hybrid DFT (HSE06) run on PbBrCl₃ (space group No. 12) finished: theoretical E_g (direct) = 3.34 eV
hybrid DFT (HSE06) run on Th₂N₂S (space group No. 164) finished: theoretical E_g (direct) = 2.59 eV, D_calc = 9.07 g/cm³, formation energy with respect to competing phases = -299 meV/atom; vs experimental value: density 9.04 g/cm³ (Ce2O2S type, X-ray density, X-ray diffraction)
hybrid DFT (HSE06) run on K3WO3(PO4) (space group C2/m) finished: theoretical E_g (direct) = 5.85 eV
DFT (r2SCAN) run on ReAlSi (space group No. 63) finished: theoretical E_g (direct) = 0.91 eV